a-Al2O3 with a surface OH coverage of 7.2 per nm², reaction O-H* + GaCl3 → O-GaCl2* + HCl at a full inhibitor layer of aniline (bound by aniline + OH* → C6H6N* + H2O; 4.5 per nm²), less one molecule per cell,, supercell area of 1.11 nm²
functional: optB88-vdW//r2SCAN+rVV10
remark: not checked against measurements; one patch of a glass that a learned potential made; the slab has a lower form
ΔETS (vs. separated reactants): -0.29 eV
activation energy from the adsorbed state: 0.97 eV
TS energy on the inhibited surface relative to that on the uninhibited surface, each at its best site: 0.50 eV
E(adsorbed products) − E(separated reactants): -0.69 eV
E(separated products) − E(separated reactants): -0.24 eV

bare tungsten(110), reaction Mo(cht)(CO)3 → Mo(cht)(CO)2* + CO* (Mo(cht)(CO)3 = tricarbonyl(cycloheptatriene)molybdenum) at a full inhibitor layer of aniline (bound by aniline → C6H6N* + ½ H2; 2.7 per nm²), supercell area of 1.48 nm²
functional: optB88-vdW//r2SCAN+rVV10
remark: not checked against measurements; from a constrained structure, not a true saddle
ΔETS (vs. separated reactants): -0.55 eV
TS energy on the inhibited surface relative to that on the uninhibited surface, each at its best site: 4.27 eV